Calculated properties

1. NaNbSe₂ in P6₃/mmc, No. 194, +1.2% biaxial strain in the (0001) plane: PBEsol hole mass (harmonic mean over directions) 0.744 m_e, energy relative to the unstrained cell 2.449 meV/atom, mean in-plane stress, positive in tension 1.818 GPa
2. Nb₄Al₃C₆ in P6₃/mmc, No. 194: MACE-MPA-0 (machine-learned potential) elastic constant C44 143.8 GPa, Poisson's ratio (Hill average) 0.286, longitudinal speed of sound in a polycrystal 8.549 km/s, transverse speed of sound in a polycrystal 4.678 km/s, elastic Debye temperature 689.3 K
3. IrNi₃Si₂ in P-3m1, No. 164: PBE formation energy -0.51 eV/atom
4. MgHg3Zn4S8 in Pm: PBEsol lattice constant a 6.840 Å, lattice constant b 3.933 Å, lattice constant c 13.00 Å, density 5.434 g/cm³, mean distance to the nearest neighbour 2.377 Å, β of the conventional cell 90.33 °
5. SnGe7Si4 in P3m1: PET-MAD-S 1.6 (machine-learned potential) lowest optical phonon at the zone centre (negative if imaginary) 39.50 cm⁻¹
6. wurtzite cuprous iodide in P6₃mc, No. 186, +3% uniaxial strain along [0001], other dimensions held: PBE mean distance to the nearest neighbour 2.656 Å, shortest distance from I to its first shell of neighbours 2.656 Å, longest distance from I to its first shell of neighbours 2.674 Å
7. B2NP in P3m1, at 6 GPa: GFN1-xTB (tight binding) volume 9.2 Å³/atom
8. lithium niobate-type TiFeO₃: HSE06 largest spin moment on one atom 3.706 μB; vs observed: TiFeO3 (ilmenite, R-3): ordered moment = 4 μB (for Fe)
9. GeSSe, 2D form: PBE+D3(BJ) lowest optical phonon at the zone centre (negative if imaginary) 134.3 cm⁻¹
10. Cd₆S₃Se₂Te in Cm, No. 8: PBEsol formation energy -0.54 eV/atom
11. PtSn4 in Ccce, +1% biaxial strain in the (001) plane: rev-vdW-DF2 (remark: doubtful) energy relative to the unstrained cell 1.561 meV/atom
12. NaLiMn4S8 in F-43m, +1% biaxial strain in the (110) plane: PBEsol volume 17.5 Å³/atom
13. PbWS2Se2 in P2/m, on the lattice of SnWS2Se2: PBEsol density of states within about 0.2 eV of the Fermi level 0.367 states/eV per atom
14. Sc₂TiSiO₇ in Cm, No. 8, -3.6% biaxial strain in the (001) plane: PET-MAD-S 1.6 (machine-learned potential) energy relative to the unstrained cell 24.91 meV/atom, mean in-plane stress, positive in tension -9.447 GPa
15. Mn₂IrCo in C2/m, No. 12, +1% biaxial strain in the (001) plane: PET-OMat-S (machine-learned potential) (remark: not the ground state) volume 11.9 Å³/atom
16. Na₂Sb₄O₁₁ in R-3c, No. 167, -1% biaxial strain in the (10-10) plane: r²SCAN volume 11.6 Å³/atom
17. Y3In2AlN6 in P4mm: HSE03 computed smallest direct gap 1.217 eV
18. VHf₂NbC₄ in Pmmm, No. 47, -3% biaxial strain in the (001) plane: TPSS density of states within about 0.2 eV of the Fermi level 0.358 states/eV per atom
19. vanadium dihydride in Fm-3m, No. 225, on the lattice of TiH2: r²SCAN net magnetic moment 0.57 μB/atom
20. GeSi₂N₄ in Pm, No. 6: PBE mean electron effective mass 0.40 m_e
21. CrFeBr₆, 2D form, -0.8% biaxial strain in its plane: revPBE (remark: not the ground state) ionization energy 6.22 eV
22. Si₅CGe₄ in R3m, No. 160, +2% uniaxial strain along [0001]: r²SCAN lattice constant a 3.763 Å, lattice constant c 47.29 Å, density 3.805 g/cm³, mean distance to the nearest neighbour 2.253 Å, shortest distance from C to its first shell of neighbours 1.917 Å, longest distance from C to its first shell of neighbours 1.917 Å
23. MgCoGeO₄ in Imma, No. 74, +1% biaxial strain in the (010) plane: PBEsol largest spin moment on one atom 2.317 μB, energy relative to the unstrained cell 1.844 meV/atom, mean in-plane stress, positive in tension 2.904 GPa
24. CdHg₂S₃ in Cm, No. 8, -1% biaxial strain in the (100) plane: PET-MAD-S 1.6+D3(BJ) (machine-learned potential) volume 25.2 Å³/atom